DFT results

With DFT (PBEsol), we obtain for the (010) facet of monoclinic ordered In0.5Ga0.5N (space group #8) (6.7 Å thick film) a surface formation energy of 1.5 J m-2.